We ran MACE-MPA-0 (machine-learned potential) on the (100) surface of Ir-Rh-In compound Ir3RhIn4 [I4/mmm] (9.1 Å film) and found that its specific surface energy is 1.1 J/m2.
We ran r2SCAN+SOC on the (101) surface of lanthanum tantalum nitride La3Ta2N6 [I4/mmm] (4.0 Å film) (remark: doubtful: it includes the strain energy of another functional's geometry) and found that its specific surface energy is 1.3 J/m2.
We ran r2SCAN+D3(BJ) on the (100) surface of hafnium niobium titanium oxide HfNb2TiO8 [Cmm2] (10.1 Å film) (remark: doubtful: it includes the strain energy of another functional's geometry) and found that its specific surface energy is 1.0 J/m2.
We ran vdW-DF3-opt2 on the (001) surface of Ag6Al [I4/mmm] (13.5 Å film) (remark: doubtful: it includes the strain energy of another functional's geometry) and found that its specific surface energy is 1.1 J/m2.
When the (010) surface of Mg2ZrO4 [C2/m] (6.6 Å film) is calculated with r2SCAN meta-GGA, the specific surface energy is 1.3 J/m2.
We ran DFT-LDA on the (001) surface of scandium monosilicide [Pnma] (5.3 Å film) (remark: doubtful: it includes the strain energy of another functional's geometry) and found that its specific surface energy is 2.0 J/m2.
When the (11-20) surface of hafnium palladium phosphide HfPd2P2 [P-3m1] (7.8 Å film) is calculated with r2SCAN meta-GGA, the specific surface energy is 1.2 J/m2.
We ran PET-OMAD-S (machine-learned potential) on the (11-20) surface of Mg-La-Sc-Pd compound MgLaSc2Pd4 [R-3m] (11.4 Å film) and found that its specific surface energy is 1.1 J/m2.
When the (001) surface of HfAg [P4/nmm] (6.5 Å film) is calculated with DFT (PBEsol), the specific surface energy is 3.0 J/m2.
When the (100) surface of In2AlNP2 [Imm2] (9.4 Å film) is calculated with DFT (PBEsol), the specific surface energy is 0.6 J/m2.
We ran optB88-vdW on the (010) surface of Sr6GeN2 [C2/m] (5.3 Å film) (remark: doubtful: it includes the strain energy of another functional's geometry) and found that its specific surface energy is 0.4 J/m2.
When the (11-20) surface of lithium borocarbide [P63/mmc] (6.9 Å film) is calculated with revTPSS (remark: doubtful: it includes the strain energy of another functional's geometry), the specific surface energy is 2.8 J/m2.
We ran HSE06 hybrid DFT on the (010) surface of ScPb2BiO6 [P21/c] (11.7 Å film) and found that its specific surface energy is 0.8 J/m2.
We ran DFT-LDA on the (11-20) surface of Cd4HgSTe4 [R3m] (9.0 Å film) (remark: doubtful: it includes the strain energy of another functional's geometry) and found that its specific surface energy is 0.3 J/m2.
We ran PET-OMat-S (machine-learned potential) on the (11-20) surface of Co-Pt-Ni compound CoPtNi3 [R3m] (3.9 Å film) and found that its specific surface energy is 2.2 J/m2.
When the (010) surface of Ti3Se4 [C2/m] (3.5 Å film) is calculated with PET-MAD-S 1.6 (machine-learned potential), the specific surface energy is 0.5 J/m2.
We ran PET-OMAD-S (machine-learned potential) on the (110) surface of CaMgYZn [P4mm] (7.6 Å film) and found that its specific surface energy is 0.8 J/m2.
We ran PET-MAD-S 1.6 (machine-learned potential) on the (001) surface of Mg-Y-Pd compound MgYPd [Pnma] (12.8 Å film) and found that its specific surface energy is 1.2 J/m2.
When the (101) surface of hafnium iron silicide Hf4FeSi [P4/mcc] (6.1 Å film) is calculated with r2SCAN meta-GGA, the specific surface energy is 2.1 J/m2.
When the (100) surface of lanthanum monogermanide [Cmcm] (4.5 Å film) is calculated with HSE06 hybrid DFT (remark: doubtful: it includes the strain energy of another functional's geometry), the specific surface energy is 1.2 J/m2.
When the (010) surface of NiSiSe [Pca21] (11.4 Å film) is calculated with PET-OMat-S (machine-learned potential), the specific surface energy is 0.5 J/m2.
We ran SevenNet-0 (machine-learned potential) on the (10-10) surface of Nb-Ni compound NbNi2 [P63/mmc] (12.3 Å film) and found that its specific surface energy is 1.8 J/m2.
We ran HSE06 hybrid DFT on the (100) surface of Sc3Pd2 [P4/mbm] (7.3 Å film) (remark: doubtful: it includes the strain energy of another functional's geometry) and found that its specific surface energy is 1.4 J/m2.
We ran DFT (PBEsol) on the (100) surface of tungsten titanium silicide WTiSi2 [Pmn21] (4.0 Å film) and found that its specific surface energy is 2.2 J/m2.
We ran HISS on the (001) surface of Mn-Co-Pt-Ni compound MnCoPt2Ni2 [P2/m] (19.0 Å film) (remark: doubtful: it includes the strain energy of another functional's geometry) and found that its specific surface energy is 1.4 J/m2.
We ran r2SCAN meta-GGA on the (11-20) surface of potassium lithium rhodium fluoride KLiRhF6 [P312] (7.8 Å film) and found that its specific surface energy is 0.9 J/m2.
When the (001) surface of MgNi4As2 [P42/mnm] (3.7 Å film) is calculated with SevenNet-l3i5 (machine-learned potential), the specific surface energy is 1.3 J/m2.
When the (101) surface of PdZnIn4 [P4/mmm] (3.7 Å film) is calculated with r2SCAN meta-GGA, the specific surface energy is 0.7 J/m2.
We ran HSEsol on the (101) surface of lanthanum vanadium nitride La3V2N6 [I4/mmm] (11.4 Å film) (remark: doubtful: it includes the strain energy of another functional's geometry) and found that its specific surface energy is 1.4 J/m2.
We ran SevenNet-l3i5 (machine-learned potential) on the (110) surface of Y-Ni-Zn compound Y2NiZn [Fm-3m] (4.8 Å film) and found that its specific surface energy is 0.6 J/m2.
When the (100) surface of calcium manganese fluoride CaMnF6 [C2/m] (11.7 Å film) is calculated with PET-OMat-S (machine-learned potential), the specific surface energy is 0.3 J/m2.
We ran r2SCAN+rVV10 on the (010) surface of aluminum manganese tungsten oxide Al2MnWO8 [Cmmm] (9.7 Å film) and found that its specific surface energy is 0.7 J/m2.